First-principles data

Formula; System; Theory; Ni–C distance (bond broken in the reaction) [Å]; Mayer bond order for the nickel–carbon bond that undergoes cleavage in the reaction; H–P distance (bond broken in the reaction) [Å]; Mayer bond order for the hydrogen–phosphorus bond that undergoes cleavage in the reaction; Ni–P separation for the bond created by the reaction [Å]; Bond order (Mayer) of the Ni–P bond formed on going from reactants to products
post-reactive complex in the gas-phase reaction of Ni(CH₂CHCH₂)₂ with PH₃ to give Ni(CH₂CHCH₂)(PH₂) and CH₃CHCH₂; singlet; ωB97X-D3(BJ); 2.04; 1.06; 3.90; 0.00; 2.21; 0.86